When an isolated slab with 8 metal-atom layers built from bulk ferroelectric Pca21 Hf0.5Zr0.5O2 in the (011) orientation (clean slab, biaxial strain of +1.5%, polar axis along c, alternating Hf/Zr layers) is calculated with r²SCAN+rVV10 (remark: not checked against measurements), the energy of the equally strained crystal that it was cut from relative to the bulk monoclinic (P21/c) phase without strain is 55.8 meV per cation.

We ran one-shot HSE06 on r²SCAN+rVV10 orbitals and geometries on an isolated slab with 8 metal-atom layers built from bulk ferroelectric Pca21 ZrO2 in the (011) orientation (polar axis ∥ c, biaxial strain ε = -3%, uncapped) (remark: not checked against measurements) and found that its energy of the equally strained crystal that it was cut from relative to the bulk monoclinic (P21/c) phase without strain is 129.2 meV per cation.